DFT results

ωB97X-D3(BJ) gives the transition state of the gas-phase protolysis Ti(N(CH3)2)3Cp + HI → Ti(N(CH3)2)3I + CpH (singlet path) a length of the breaking Ti–C bond of 2.47 Å, a MBO of the breaking Ti–C bond of 1.08, a length of the breaking H–I bond of 2.47 Å, a MBO of the breaking H–I bond of 0.20, a distance between the Ti and I atoms of the bond being made of 5.46 Å and a Mayer bond order of the forming Ti-I bond of 0.02.